At the DFT-r2SCAN level, CsMnN2 [Fd-3m] shows a bulk modulus of 116 GPa.
At the r2SCAN+rVV10 level, As4Se3S3 [Cm] shows a bulk modulus of 25 GPa.
At the r2SCAN+rVV10 level, WONF [Pnma] shows a bulk modulus of 61 GPa.
According to DFT-r2SCAN, GaTiW3Si8N16 [P-6m2] has a bulk modulus of 107 GPa.
According to r2SCAN+rVV10, ScAlN2 [Pna2_1] has a bulk modulus of 165 GPa.
According to DFT-r2SCAN, SrRuO4 [P-6] has a bulk modulus of 29 GPa.
At the DFT-r2SCAN level, NaSn2I4Br [Cmcm] shows a bulk modulus of 12 GPa.
At the r2SCAN+rVV10 level, Ca3La2Ni7 [P-3m1] shows a bulk modulus of 49 GPa.
Measurements on TiO2 (rutile, P42/mnm) find a bulk modulus of 206 GPa. At the DFT-r2SCAN level, TiO2 [C2/m] shows a bulk modulus of 173 GPa.
At the DFT-r2SCAN level, GdAg24AlRh6F48 [P1] shows a bulk modulus of 58 GPa.
At the DFT-r2SCAN level, KHf2TaN4 [P63mc] shows a bulk modulus of 173 GPa.
According to DFT-r2SCAN, Pt3AlGeSi [P2_1/c] has a bulk modulus of 173 GPa.
At the DFT-r2SCAN level, RaO (radium oxide) [P6_3/mmc] shows a bulk modulus of 54 GPa.
According to DFT-r2SCAN, KAcN2H2 [R-3m] has a bulk modulus of 50 GPa.
According to DFT-PBEsol, NaPt8 [P-3m1] has a bulk modulus of 241 GPa.
According to DFT-r2SCAN, Ni4B3 [P2_1/c] has a bulk modulus of 244 GPa.